r²SCAN shifted to the HSE06 gap run on LiNa2P (P63/mmc) finished: n_o(589 nm) = 2.77, real part of the refractive index for E ∥ c at 589 nm = 3.11
r²SCAN+rVV10 shifted to the HSE06 gap run on SnInSe3 (P-31m) finished: n_o(589 nm) = 4.00, real part of the refractive index for E ∥ c at 589 nm = 3.36
r²SCAN shifted to the HSE06 gap run on NpBaRb2O5 (Immm) finished: real part of the refractive index for E ∥ a at 589 nm = 1.86, b-axis refractive index at 589 nm = 1.91, real part of the refractive index for E ∥ c at 589 nm = 1.86
r²SCAN+U shifted to the HSE06 gap run on manganese(III) oxide (C2/c) finished: b-axis refractive index at 589 nm = 2.41, refractive index at 589 nm in a direction 60° from the a axis = 2.61, n at 589 nm along the indicatrix axis 29° from the crystallographic c axis = 2.83; vs experimental value: Mn2O3 (phase not stated): refractive index 2.33 (at 589 nm)
r²SCAN shifted to the HSE06 gap + SOC run on AlBiTeO6 (P-31c) finished: n_o(589 nm) = 2.16, real part of the refractive index for E ∥ c at 589 nm = 2.20
r²SCAN shifted to the HSE06 gap run on Sr3RhAmO6 (R-3c) finished: n_o(589 nm) = 2.03, real part of the refractive index for E ∥ c at 589 nm = 2.21
r²SCAN shifted to the HSE06 gap run on CoSr2N2 (C2/m) finished: b-axis refractive index at 589 nm = 2.57, n at 589 nm along the indicatrix axis 20° from the crystallographic c axis = 3.04, refractive index at 589 nm in a direction 54° from the a axis = 3.62
r²SCAN+rVV10 shifted to the HSE06 gap run on PaCs2I5Cl (I4mm) finished: n_o(589 nm) = 1.88, real part of the refractive index for E ∥ c at 589 nm = 1.86
r²SCAN+rVV10 shifted to the HSE06 gap run on Cs4Rb2BiSb (P-6m2) finished: n_o(589 nm) = 1.62, real part of the refractive index for E ∥ c at 589 nm = 2.42
r²SCAN+rVV10 shifted to the HSE06 gap run on C10H16Cl4CuN2 (P1) finished: refractive index at 589 nm in a direction 43° from the a axis = 1.71, real part of the refractive index at 589 nm with the electric field 41° off the b axis = 1.71, n at 589 nm along the indicatrix axis 20° from the crystallographic c axis = 1.73
r²SCAN+rVV10 shifted to the HSE06 gap run on Ba2OSe (Pmn21) finished: real part of the refractive index for E ∥ a at 589 nm = 2.21, b-axis refractive index at 589 nm = 2.23, real part of the refractive index for E ∥ c at 589 nm = 2.23
r²SCAN shifted to the HSE06 gap run on AlCuGeS4 (I-4) finished: n_o(589 nm) = 2.66, real part of the refractive index for E ∥ c at 589 nm = 2.57